Calculated properties

Formula	Space group	Method	Remark	Result
Ag5 Au3 Hf2	Amm2, orthorhombic	PET-MAD-S 1.6 (machine-learned potential)	-	Γ-point frequency of the computational cell's topmost phonon branch 162.6 cm-1; ΔH_mix relative to HfAu4 (I4/mmm) and HfAg4 (I4/mmm) -5.272 meV per atom
Ba1 Ca1 Co1 O6 W1	F-43m, cubic	PET-OMat-S (machine-learned potential)	-	Γ-point frequency of the computational cell's topmost phonon branch 797.8 cm-1
CsRbPdH2	Cmcm	MACE-MPA-0 (machine-learned potential)	-	Γ-point frequency of the computational cell's topmost phonon branch 1652 cm-1; ΔH_mix relative to Cs2PdH2 (I4/mmm) and Rb2PdH2 (I4/mmm) 4.789 meV per atom
Hg2 S4 Sn1 Zn1	P-42m, tetragonal	PET-OMat-S (machine-learned potential)	-	Γ-point frequency of the computational cell's topmost phonon branch 267.4 cm-1
Br1 Cs1 O3 U1	P21/m, monoclinic	DFT-r2SCAN	-	Γ-point frequency of the computational cell's topmost phonon branch 839.9 cm-1
As2 Bi2 S1 Se4 Te1	P2/m, monoclinic	MACE-MPA-0+D3(BJ) (machine-learned potential)	-	Γ-point frequency of the computational cell's topmost phonon branch 246.9 cm-1; ΔH_mix relative to BiAsSe2Te (R-3m) and BiAsSe2S (R-3m) 12.54 meV per atom
Ni1 Pd1 Pt1 Te6	P312, trigonal	SevenNet-0 (machine-learned potential)	-	Γ-point frequency of the computational cell's topmost phonon branch 169.7 cm-1; ΔH_mix relative to Pd2NiTe6 (P-31m) and Pt2NiTe6 (P-31m) 4.304 meV per atom
Cd5 Pb3 Se4 Sn2 Te6	C2, monoclinic	PET-OMAD-S (machine-learned potential)	-	Γ-point frequency of the computational cell's topmost phonon branch 139.7 cm-1
MnFeCu4Ga6	I4/mmm	DFT-r2SCAN	doubtful	Γ-point frequency of the computational cell's topmost phonon branch 239.3 cm-1
F3 Li2 Mo1 Na1 O3	R3, rhombohedral	DFT-HSE06	-	Γ-point frequency of the computational cell's topmost phonon branch 954.5 cm-1; ΔH_mix relative to Na3MoO3F3 (R3) and Li3MoO3F3 (R3) -1.188 meV per atom
Hg3 Mg6 S2 Te8 Zn1	Cm, monoclinic	PET-MAD-S 1.6+D3(BJ) (machine-learned potential)	-	Γ-point frequency of the computational cell's topmost phonon branch 374.0 cm-1; ΔH_mix relative to Mg3Zn2STe4 (R3m) and Mg3Hg2STe4 (R3m) 1.528 meV per atom
As6 Cs2 K1 Rb1	Fmm2, orthorhombic	PET-MAD-S 1.6 (machine-learned potential)	-	Γ-point frequency of the computational cell's topmost phonon branch 295.9 cm-1
TaNbSnO6	Cm	SevenNet-l3i5 (machine-learned potential)	-	Γ-point frequency of the computational cell's topmost phonon branch 795.5 cm-1
Ag1 Ba2 Cu1 La2 O8	Amm2, orthorhombic	SevenNet-l3i5 (machine-learned potential)	-	Γ-point frequency of the computational cell's topmost phonon branch 583.1 cm-1; ΔH_mix relative to BaLaCuO4 (I4mm) and BaLaAgO4 (I4mm) -14.64 meV per atom
AgAu3Sn2S4Te2	P1	PET-OMAD-S+D3(BJ) (machine-learned potential)	-	Γ-point frequency of the computational cell's topmost phonon branch 359.4 cm-1
strontium metaniobate	P-31m, trigonal	DFT (LDA)	-	Γ-point frequency of the computational cell's topmost phonon branch 744.1 cm-1